{"formula": "dicalcium germanide", "sg": "Pnma", "xc": "HSE06 hybrid DFT", "hole Fermi surface complexity factor (HSE06)": 2.4, "HSE06 hole effective mass along the lightest direction [mₑ]": 0.15, "maximum effective mass of holes over all directions with the HSE06 hybrid functional [mₑ]": 1.84, "HSE06 minimum direct VB1–VB2 splitting near the VBM [eV]": 0.47, "assured Nv*K* for holes (HSE06)": 2.4, "assured hole DOS mass mdh calculated with the HSE06 hybrid functional [mₑ]": 0.68}
{"formula": "AgCd2GaS4", "sg": "Pmn21", "xc": "HSE06 hybrid DFT", "hole Fermi surface complexity factor (HSE06)": 1.4, "HSE06 hole effective mass along the lightest direction [mₑ]": 0.58, "maximum effective mass of holes over all directions with the HSE06 hybrid functional [mₑ]": 1.89, "HSE06 minimum direct VB1–VB2 splitting near the VBM [eV]": 0.05, "assured Nv*K* for holes (HSE06)": 1.4, "assured hole DOS mass mdh calculated with the HSE06 hybrid functional [mₑ]": 1.37}
{"formula": "SnP2Se6", "sg": "R3", "xc": "HSE06 hybrid DFT", "hole Fermi surface complexity factor (HSE06)": 5.4, "HSE06 hole effective mass along the lightest direction [mₑ]": 0.65, "HSE06 minimum direct VB1–VB2 splitting near the VBM [eV]": 0.15, "assured Nv*K* for holes (HSE06)": 5.4, "assured hole DOS mass mdh calculated with the HSE06 hybrid functional [mₑ]": 2.96}
{"formula": "tetrasulphur dinitride", "sg": "P42nm", "xc": "HSE06 hybrid DFT", "hole Fermi surface complexity factor (HSE06)": 1.6, "HSE06 hole effective mass along the lightest direction [mₑ]": 7.77, "maximum effective mass of holes over all directions with the HSE06 hybrid functional [mₑ]": 16.21, "HSE06 minimum direct VB1–VB2 splitting near the VBM [eV]": 0.00, "assured Nv*K* for holes (HSE06)": 1.6, "assured hole DOS mass mdh calculated with the HSE06 hybrid functional [mₑ]": 11.66}
{"formula": "silver metatitanate", "sg": "C2/c", "xc": "HSE06 hybrid DFT", "hole Fermi surface complexity factor (HSE06)": 1.7, "HSE06 hole effective mass along the lightest direction [mₑ]": 1.58, "maximum effective mass of holes over all directions with the HSE06 hybrid functional [mₑ]": 9.49, "HSE06 minimum direct VB1–VB2 splitting near the VBM [eV]": 0.03, "assured Nv*K* for holes (HSE06)": 1.7, "assured hole DOS mass mdh calculated with the HSE06 hybrid functional [mₑ]": 4.75}
{"formula": "chalcopyrite MgSnAs2", "sg": "I-42d", "xc": "HSE06 hybrid DFT", "hole Fermi surface complexity factor (HSE06)": 0.9, "HSE06 hole effective mass along the lightest direction [mₑ]": 0.40, "maximum effective mass of holes over all directions with the HSE06 hybrid functional [mₑ]": 0.56, "HSE06 minimum direct VB1–VB2 splitting near the VBM [eV]": 0.01, "assured Nv*K* for holes (HSE06)": 0.9, "assured hole DOS mass mdh calculated with the HSE06 hybrid functional [mₑ]": 0.46}
{"formula": "NaGaTe2", "sg": "I4/mcm", "xc": "HSE06 hybrid DFT", "hole Fermi surface complexity factor (HSE06)": 4.2, "HSE06 hole effective mass along the lightest direction [mₑ]": 0.48, "maximum effective mass of holes over all directions with the HSE06 hybrid functional [mₑ]": 0.74, "HSE06 minimum direct VB1–VB2 splitting near the VBM [eV]": 0.17, "assured Nv*K* for holes (HSE06)": 4.2, "assured hole DOS mass mdh calculated with the HSE06 hybrid functional [mₑ]": 1.42}
{"formula": "Ag3PS4", "sg": "Pmn21", "xc": "HSE06 hybrid DFT", "hole Fermi surface complexity factor (HSE06)": 1.2, "HSE06 hole effective mass along the lightest direction [mₑ]": 0.56, "maximum effective mass of holes over all directions with the HSE06 hybrid functional [mₑ]": 2.82, "HSE06 minimum direct VB1–VB2 splitting near the VBM [eV]": 0.24, "assured Nv*K* for holes (HSE06)": 1.2, "assured hole DOS mass mdh calculated with the HSE06 hybrid functional [mₑ]": 1.12}